Computed values

an O vacancy with added Cl near the interface of amorphous Al2O3 on amorphous In3GaZn2O8 (0.4 Å into the amorphous In3GaZn2O8 from interface 1) was studied in HSE06 (remark: one site in one model; a lower structure may be missing; not checked against measurements), where its passivation reaction energy (negative if exothermic) exchanging atoms with Cl2 molecules (Fermi level at mid-gap of amorphous In3GaZn2O8) equals -0.18 eV and its passivation reaction energy (negative if exothermic) from HCl, releasing 1/2 H2 (Fermi level at mid-gap of amorphous In3GaZn2O8) equals 0.80 eV.
Within HSE06, O vacancy decorated with 2 Cl atoms near the amorphous HfO2/amorphous In2O3 interface (distance from interface 1 into the amorphous In2O3: 0.6 Å) (remark: one site in one model; a lower structure may be missing; not checked against measurements) is found to have a passivation reaction energy (negative if exothermic) exchanging atoms with Cl2 molecules (Fermi level at mid-gap of amorphous In2O3) of 1.05 eV and a passivation reaction energy (negative if exothermic) from 2 HCl, releasing H2 (Fermi level at mid-gap of amorphous In2O3) of 3.01 eV.
the Cl-decorated Ge dangling-bond defect (two Ge-Ge back bonds, one Ge-O back bond) close to the Ge(001)-Al2O3 interface (0.8 Å inside the Ge from interface 1, where its top (001) surface meets Al2O3) was studied in HSE06 (remark: one site in one model; the site was built around H, so may be tight; a lower structure may be missing; not checked against measurements), where its passivation reaction energy (negative if exothermic) exchanging atoms with Cl2 molecules (Fermi level at mid-gap of Ge) equals -1.67 eV and its passivation reaction energy (negative if exothermic) from HCl, releasing 1/2 H2 (Fermi level at mid-gap of Ge) equals -0.69 eV.
a near-interface Si dangling bond (three Si–C back bonds) in polar-face 4H-SiC/SiO2 after Cl addition (interface 1 (SiO2 on the silicon face, (0001), of 4H-SiC), 0.8 Å into the 4H-SiC) was studied in r2SCAN (remark: one site in one model; the site was built around H, so may be tight; a lower structure may be missing; not checked against measurements), where its passivation reaction energy (negative if exothermic) exchanging atoms with Cl2 molecules (Fermi level at mid-gap of 4H-SiC) equals -1.71 eV and its passivation reaction energy (negative if exothermic) from HCl, releasing 1/2 H2 (Fermi level at mid-gap of 4H-SiC) equals -0.74 eV.
Within HSE06, a Si dangling bond (backed by two N and one O) with added Cl near the interface of Si4O5N2 on Si(001) (1.9 Å into the amorphous Si4O5N2 from interface 1) (remark: one site in one model; the site was built around H, so may be tight; a lower structure may be missing; not checked against measurements) is found to have a passivation reaction energy (negative if exothermic) exchanging atoms with Cl2 molecules (Fermi level at mid-gap of Si) of -2.48 eV and a passivation reaction energy (negative if exothermic) from HCl, releasing 1/2 H2 (Fermi level at mid-gap of Si) of -1.50 eV.
Within r2SCAN, a Si dangling bond (backed by three N) with added Cl near the interface of SiO2 on Si3N4 (distance from interface 1 into the amorphous Si3N4: 2.0 Å) (remark: one site in one model; the site was built around H, so may be tight; a lower structure may be missing; not checked against measurements) is found to have a passivation reaction energy (negative if exothermic) exchanging atoms with Cl2 molecules (Fermi level at mid-gap of amorphous Si3N4) of -3.33 eV and a passivation reaction energy (negative if exothermic) from HCl, releasing 1/2 H2 (Fermi level at mid-gap of amorphous Si3N4) of -2.36 eV.
a Ge dangling bond (backed by two Ge and one O) with added Cl near the interface of HfO2 on Ge(001) (0.3 Å into the Ge from interface 2, the lower (001) face of Ge against HfO2) was studied in r2SCAN (remark: one site in one model; the site was built around H, so may be tight; a lower structure may be missing; not checked against measurements), where its passivation reaction energy (negative if exothermic) exchanging atoms with Cl2 molecules (Fermi level at mid-gap of Ge) equals -0.81 eV and its passivation reaction energy (negative if exothermic) from HCl, releasing 1/2 H2 (Fermi level at mid-gap of Ge) equals 0.15 eV.
Within HISS, defect complex of an oxygen vacancy and an added chlorine atom near the a-Al2O3/a-InGaZnO4 heterointerface (distance from interface 1 into the amorphous InGaZnO4: 2.4 Å) (remark: one site in one model; a nearby site is lower; a lower state of another sort isn't counted; a lower structure may be missing; not checked against measurements) is found to have a passivation reaction energy (negative if exothermic) exchanging atoms with Cl2 molecules (Fermi level at mid-gap of amorphous InGaZnO4) of -1.14 eV and a passivation reaction energy (negative if exothermic) from HCl, releasing 1/2 H2 (Fermi level at mid-gap of amorphous InGaZnO4) of -0.12 eV.
an O vacancy with added Cl near the interface of amorphous Al2O3 on bixbyite In2O3(001) (5.2 Å into the amorphous Al2O3 from interface 1) was studied in r2SCAN (remark: one site in one model; a nearby site is lower; a lower state of another sort isn't counted; a lower structure may be missing; not checked against measurements), where its passivation reaction energy (negative if exothermic) exchanging atoms with Cl2 molecules (Fermi level at mid-gap of bixbyite In2O3) equals -1.67 eV and its passivation reaction energy (negative if exothermic) from HCl, releasing 1/2 H2 (Fermi level at mid-gap of bixbyite In2O3) equals -0.70 eV.
Within r2SCAN, defect complex of an oxygen vacancy and an added chlorine atom near the a-HfO2/a-InGaZn4O7 heterointerface (distance from interface 1 into the amorphous InGaZn4O7: 0.6 Å) (remark: one site in one model; a nearby site is lower; a lower state of another sort isn't counted; includes a wider rearrangement of the stack; a lower structure may be missing; not checked against measurements) is found to have a passivation reaction energy (negative if exothermic) exchanging atoms with Cl2 molecules (Fermi level at mid-gap of amorphous InGaZn4O7) of -1.12 eV and a passivation reaction energy (negative if exothermic) from HCl, releasing 1/2 H2 (Fermi level at mid-gap of amorphous InGaZn4O7) of -0.15 eV.
Within r2SCAN, a regular Si-Si bond with added Cl near the SiO2/Si(001) interface (model 2) (z = 1.9 Å into Si, with z = 0 at interface 1) (remark: one site in one model; the passivant doesn't stay bonded at the defect; not checked against measurements) is found to have a passivation reaction energy (negative if exothermic) exchanging atoms with Cl2 molecules (Fermi level at mid-gap of Si) of -0.59 eV and a passivation reaction energy (negative if exothermic) from HCl, releasing 1/2 H2 (Fermi level at mid-gap of Si) of 0.38 eV.
Within HSE06, a silicon dangling bond with three silicon neighbors after chlorine addition, close to the interface of HfO2 with Si(001) (in the silicon layer, 0.7 Å away from interface 2 with HfO2, bottom (001) face) (remark: one site in one model; the site was built around H, so may be tight; a lower structure may be missing; the passivant also bonds to other atoms; not checked against measurements) is found to have a passivation reaction energy (negative if exothermic) exchanging atoms with Cl2 molecules (Fermi level at mid-gap of Si) of -2.32 eV and a passivation reaction energy (negative if exothermic) from HCl, releasing 1/2 H2 (Fermi level at mid-gap of Si) of -1.34 eV.
defect complex of an oxygen vacancy and an added chlorine atom near the a-SiO2/a-InGaZnO4 heterointerface (distance from interface 1 into the amorphous InGaZnO4: 6.4 Å) was studied in HSE06 (remark: one site in one model; a nearby site is lower; a lower state of another sort isn't counted; a lower structure may be missing; not checked against measurements), where its passivation reaction energy (negative if exothermic) exchanging atoms with Cl2 molecules (Fermi level at mid-gap of amorphous InGaZnO4) equals -0.61 eV and its passivation reaction energy (negative if exothermic) from HCl, releasing 1/2 H2 (Fermi level at mid-gap of amorphous InGaZnO4) equals 0.37 eV.